Calculated properties

DFT (PBEsol) gives triclinic Ag2BiBr3Cl3Na [P1, triclinic] a lowest optical phonon at the zone centre (negative if imaginary) of 25.24 cm⁻¹, a mean electronic relative permittivity of 4.500 and a long-wavelength refractive index (mean over directions) of 2.121.
MS0 gives FrRb2Ag3Bi2 [R-3m] (remark: doubtful) an electron effective mass of 0.18 m_e.
PET-OMAD-S (machine-learned potential) predicts that Y2CuLiC [P4/mmm] has a highest zone-centre vibration of the computed cell of 700.4 cm⁻¹.
DFT (r2SCAN) predicts that orthorhombic AgAlTa [Imma, orthorhombic] (remark: without LO-TO splitting) has a highest zone-center phonon of 474 cm-1.
DFT (PBEsol) predicts that Zn2Al3 [R-3m] has an elastic constant C33 of 117.2 GPa, an elastic constant C44 of 24.26 GPa, a Drude plasma energy (mean over directions) of 10.36 eV, a Drude plasma energy (in the basal plane) of 10.31 eV, a Drude plasma energy (along c) of 10.47 eV and a resistivity times mean free path, ρλ (mean over directions) of 6.199 10⁻¹⁶ Ω m².
PET-MAD-S 1.6 (machine-learned potential) gives triclinic strontium hafnium selenide [P-1, triclinic] a bulk modulus of 31 GPa.
PET-OMat-S (machine-learned potential) gives cubic GaNiRuZn [F-43m, cubic] a formation energy of -0.2 eV/atom.
r2SCAN+D3(BJ) predicts that monoclinic FeSe2TaTe [Pm, monoclinic] (remark: not the ground state) has a formation energy of -0.5 eV/atom.